formula	case	functional	remark	result
CH2CHCHCHO* dissociation to CH2CHCHCO* + H* at the (111) surface of rhodium	-	r2SCAN+rVV10//rev-vdW-DF2	the same calculation in rev-vdW-DF2 missed its lab check; the slab's lower magnetic state isn't used	activation energy from the adsorbed reactant 0.28 eV
reaction Ti(HN(CH3)2)(N(CH3)2)2Cp(NH)* → Ti(N(CH3)2)2Cp(NH)* + HN(CH3)2* on N/Ti-terminated TiN(100)	-	optB88-vdW//rev-vdW-DF2	the same calculation in rev-vdW-DF2 missed its lab check; the barrier may be far too high, as the path may not begin at the reactant's lowest pose	activation energy from the adsorbed reactant 1.35 eV
the reaction BF3* → BF2* + F* on Ir(111)	-	r2SCAN+rVV10//rev-vdW-DF2	the same calculation in rev-vdW-DF2 missed its lab check; the top lies below the separated reactants or products	activation energy from the adsorbed reactant 0.70 eV; apparent activation energy relative to the gas-phase reactant 0.38 eV
the reaction Ti(CH3CH(CH2)CH3)CpCl2* → Ti(CH3C(CH2)CH3)CpCl2* + H* on Al-terminated γ-TiAl(110)	-	rev-vdW-DF2	this method missed its lab check; the barrier may be too low, as DFT didn't follow the whole path; the barrier may be far too high, as the path may not begin at the reactant's lowest pose	activation energy from the adsorbed reactant 0.96 eV
elementary step CH2CCH* + * → CH2* + CHC* on Si-terminated NiSi2(111)	-	optB88-vdW//rev-vdW-DF2	the same calculation in rev-vdW-DF2 missed its lab check	activation energy from the adsorbed reactant 2.10 eV
reaction Ru(EtCp)2* → Ru(cyclo[C(CHCH3)CHCHCHCH])(EtCp)* + H* on Ru(0001)	-	r2SCAN+rVV10//rev-vdW-DF2	the same calculation in rev-vdW-DF2 missed its lab check	activation energy from the adsorbed reactant 0.37 eV; apparent activation energy relative to the gas-phase reactant -1.46 eV
loss of one H atom from adsorbed CH2C(CH)CH2 to the surface, forming CH2C(C)CH2* and H*, on Al-terminated CuAl2(001) (θ phase)	-	rev-vdW-DF2	this method missed its lab check; the surface itself rearranges	activation energy from the adsorbed reactant 1.67 eV
reaction Ti(CH3CH(CH3)O)4* → Ti(CH3CH(CH3)O)3(CH3C(CH3)O)* + H* on Si-terminated C49-TiSi2(021) (axes a < c < b)	-	r2SCAN+rVV10//rev-vdW-DF2	the same calculation in rev-vdW-DF2 missed its lab check	activation energy from the adsorbed reactant 1.24 eV; apparent activation energy relative to the gas-phase reactant -0.89 eV
*Al(C2H5)3Cl → *Al(C2H5)3 + *Cl on the Al/Rh-terminated RhAl(110) facet	-	rev-vdW-DF2	this method missed its lab check; the barrier may be too low, as DFT didn't follow the whole path	activation energy from the adsorbed reactant 0.36 eV
CH2CCHCC* → CHCCHCC* + H* on the Sc/Si-terminated ScSi(010) surface (lattice constants c < a < b)	-	RPBE//rev-vdW-DF2	-	activation energy from the adsorbed reactant 1.02 eV
dissociation step *CHC → *CH + *C on the Al-terminated (110) facet of Al3Ta	-	rev-vdW-DF2	this method missed its lab check; the saddle has no imaginary mode on a rigid slab	activation energy from the adsorbed reactant 1.14 eV
reaction Mo((CH3)3CN)2(N(CH3)2)2* → Mo((CH3)3CN)2(CH3NCH2)(N(CH3)2)* + H* on Mo(110) precovered with 24.0 B per nm²	lateral cell area: 1.75 nm²	RPBE//rev-vdW-DF2	the barrier may be too high, as the path starts above the reactants' lowest state; the search may have missed a lower arrangement of the layer	activation energy from the adsorbed reactant 1.65 eV; reverse activation barrier from the separately adsorbed products 0.97 eV; apparent activation energy relative to the gas-phase reactant 0.60 eV